Simulation summary

BaSrAl₄S₈ in C222 by SG4 → volume 23.7 Å³ per atom
La₄RhLi₃ in Pmm2 by HSEsol → volume 28.1 Å³ per atom
Zr₂TiWSi₄ in Pm, (001)-plane biaxial strain: +0.75% by PBEsol → volume 15.8 Å³ per atom
Pt₄Cu₃ in R3 by PET-OMAD-S (machine-learned potential) → volume 13.6 Å³ per atom